Simulation summary

Calculations on CaScS2 in R-3m with r²SCAN, for the best-conducting or the mean polarisation yield an energy of the lowest plasmon for the best-conducting or the mean polarisation of 2.04 eV.
Calculations on Hg2Sb3Cl in C2/c with HSE06 hybrid DFT yield a calculated least direct gap of 1.48 eV.
Calculations on AuGaO3 in Pmma (gap: HSE06, wavelength: 589, thickness: 500) with HSE06, changed by as much as spin-orbit coupling changes PBE's yield a calculated band gap with spin-orbit coupling of 2.73 eV.
Calculations on Na3HTe in Pm-3m with HSE06 hybrid DFT yield a calculated band gap of 3.5 eV.
With r²SCAN+D4, we obtain for BiCdO$_{2}$Cl in P2$_{1}$/m a density-of-states mass of the electrons of 0.73 mₑ, an electrons' least distance to the next band, among the states near their edge of 0.83 eV, an electron mass in the lightest direction of 0.46 mₑ, an electron mass in the heaviest direction of 1.01 mₑ, an electrons' distance to the next band at their edge of 0.99 eV and a density-of-states mass of the holes of 4.08 mₑ.
Calculations on Cs2Sr2W3O12 in C2 with r2SCAN meta-GGA yield a magnetic moment of 0.0 μB per atom.
Calculations on SnAs4 in R-3m with rev-vdW-DF2 yield a magnetic moment of 0.0 μB per atom.
Calculations on cubic Cs₃AlCl₆ in Fm3̄m with HSE06 hybrid DFT yield a magnetic moment of 0.0 μB per atom.
Calculations on KLiBe$_{2}$F$_{6}$ in I4$_{1}$/a with r²SCAN+rVV10 yield a lowest optical vibration at Γ of 35 cm⁻¹ and a highest vibration at Γ, with the longitudinal shift of 1017 cm⁻¹.
Calculations on Na$_{2}$Tl$_{2}$SiTe$_{4}$ in C2/c with r²SCAN+rVV10 yield a volume of 32 Å³ per atom.
With r2SCAN meta-GGA, we obtain for La$_{2}$Ni$_{3}$ in Cmce a magnetic moment of 0.0 μB per atom.
Calculations on BaSrSi$_{4}$ in P6/mmm with r2SCAN meta-GGA yield a formation energy of -0.4 eV per atom.